First-principles data

Crystal, Symmetry, System, Method, Volume [Å³ per atom]
Fe₂PtPd₃Ni₂, "Amm2, orthorhombic", +2.4% uniaxial strain along [010], EAM (force field), 13.1
half-Heusler DyPtBi, -, -, DFT (PBE), 26.0